Calculated properties

Q: What does r2SCAN give for HgCuAgGeS<sub>4</sub> [No. 40]?
A: The volume is 21.8 Å³/atom.

Task: estimate the B1WC result for Pb<sub>3</sub>S<sub>2</sub>Te [No. 164] (P3m1 configuration, 33% heteroatomic pairs).
Answer: calculated band gap 1.03 eV

Task: estimate the r2SCAN result for RbKMoCl4Br2 [C2] (+2.4% uniaxial strain along [001]).
Answer: largest spin moment on one atom 1.501 μB, energy relative to the unstrained cell 0.810 meV/atom and uniaxial stress, positive in tension 0.354 GPa

Task: estimate the r2SCAN+rVV10 result for ordered MoTe<sub>1.75</sub>Se<sub>0.25</sub> [No. 8].
Answer: lattice constant a 28.88 Å, lattice constant b 3.515 Å, lattice constant c 6.088 Å, density 7.454 g/cm³, mean distance to the nearest neighbour 2.677 Å and β of the conventional cell 102.1 °